At the DFT-PBEsol level, hafnium incorporated on the calcium sublattice (7-fold site) in calcium digermanide (P$\bar{3}$m1, #164) (1 in 12) shows a substitution energy E$_{sub}$ of 1.81 eV.